Simulation summary

Ba4SSe3 (#166) by PET-MAD-S 1.6 (machine-learned potential) -> elastic stiffness c44 30.85 GPa, Poisson's ratio from the Hill-averaged bulk and shear moduli 0.247, vL (polycrystal) 3.938 km s⁻¹, vt (polycrystal) 2.283 km s⁻¹, Debye temperature from elastic wave velocities 229.2 K
Co5Pt4 (#139) by MACE-MPA-0 (machine-learned potential) -> elastic stiffness c44 144.2 GPa, Poisson's ratio from the Hill-averaged bulk and shear moduli 0.299, vL (polycrystal) 5.028 km s⁻¹, vt (polycrystal) 2.693 km s⁻¹, Debye temperature from elastic wave velocities 378.1 K
SrLaSi4 (I-4m2) by MACE-MPA-0 (machine-learned potential) -> elastic stiffness c44 38.98 GPa, Poisson's ratio from the Hill-averaged bulk and shear moduli 0.283, vL (polycrystal) 5.144 km s⁻¹, vt (polycrystal) 2.829 km s⁻¹, Debye temperature from elastic wave velocities 334.9 K
BaCo2F6 (#162) by DFT-PBEsol -> elastic stiffness c44 29.74 GPa, highest spin moment of any atom 2.627 μ_B, Poisson's ratio from the Hill-averaged bulk and shear moduli 0.381, vL (polycrystal) 4.508 km s⁻¹, vt (polycrystal) 1.977 km s⁻¹, Debye temperature from elastic wave velocities 267.9 K